DFT results

Al2HfO5 [Cmcm] by DD-RSH-CAM with spin-orbit coupling → calculated E_g 8.55 eV